Calculated properties

| compound | symmetry | system | method | remark | result |
|---|---|---|---|---|---|
| La3ZnO6 | Cmc2_1 | neutral La vacancy (V_{La}) (site 1 of 2), 40-atom simulation cell, with respect to the elemental phases | r2SCAN+SOC | doubtful: it includes the strain energy of another functional's geometry | defect formation energy 13.62 eV |
| Sr3Al2Sn2 | Immm | (100) surface, thickness t = 4.5 Å | rev-vdW-DF2 | - | work function 2.94 eV |
| ordered InTe0.5S0.5 | Pmn2_1 | (110) surface, thickness t = 15.6 Å | GGA-PBEsol | - | mean distance to the nearest neighbour 2.614 Å; distance between the film's outermost nuclei 12.84 Å; shortest distance between two atoms 2.506 Å |
| InAuZrTe3 | Cmcm | (010) surface, thickness t = 7.5 Å | GGA-PBEsol | - | surface energy 0.15 J/m2 |
| Cs2MgCrH6 | P-3m1 | - | r²SCAN | - | largest spin moment on one atom 2.019 μB |
| SrAuP | I41md | (100) surface, 4.3 Å film | HISS+SOC | doubtful: this k-mesh is coarse for a metal | ionization energy 2.20 eV |
| MnFe2Ge | F-43m | (110) surface, 4.0 Å film | HSE06 | doubtful: it includes the strain energy of another functional's geometry | surface energy 1.11 J/m2 |
| Ti2Ni3Cu | P-3m1 | - | GGA-PBEsol | - | density of states within about 0.4 eV of the Fermi level 0.875 states/eV per atom |
| LaPdCd | P-62m | - | HSE06 | - | computed band gap 0.00 eV |
| MgZrPd2 | P4/mmm | (110) surface, thickness t = 4.5 Å | r²SCAN | - | computed band gap 0.00 eV |
| Fr3FeF6 | Fm-3m | (110) surface, thickness t = 13.5 Å | GGA-PBEsol | - | electron affinity 3.44 eV |
| Fe7Rh | Im-3m | neutral Fe vacancy (next to 8 Fe), 32-atom cell | r²SCAN | - | density of states within about 0.4 eV of the Fermi level 0.617 states/eV per atom; spin polarisation near the Fermi level -57.02 %; net spin moment of the cell 78.56 μB; largest spin moment on one atom 3.076 μB |
| Co2In3 | P-3m1 | - | HSE06 | - | computed band gap 0.00 eV |
| Mg5YPt | Cmcm | - | HSEsol | - | density of states within about 0.4 eV of the Fermi level 0.401 states/eV per atom |
| geikielite (MgTiO3) | R-3 | Mn substituting for Mg, 1 in 8 | rMS-RPBEl | doubtful: it includes the strain energy of another functional's geometry | substitution energy 2.27 eV |
| Mg3WRh4 | I4/mmm | (100) surface, thickness t = 6.5 Å | r²SCAN | - | work function 4.42 eV |